DFT results

When the reaction OH* + aniline → NHPh* + H2O on amorphous SiO2 with 4.1 OH/nm² (lateral cell area 1.45 nm², under 10 Pa of gas) is calculated with transition-state theory on r2SCAN+rVV10 (remark: this method missed its lab check on sticking probabilities; one patch of a glass that a learned potential made; the slab has a lower form), the log10 of the site-normalized net reaction rate in s⁻¹ at 150 °C, with competing channels neglected is -8.8, the log10 of the site-normalized net reaction rate in s⁻¹ at 250 °C, with competing channels neglected is -7.3, the log10 of the site-normalized net reaction rate in s⁻¹ at 350 °C, with competing channels neglected is -6.4 and the log10 of the site-normalized net reaction rate in s⁻¹ at 450 °C, with competing channels neglected is -5.6.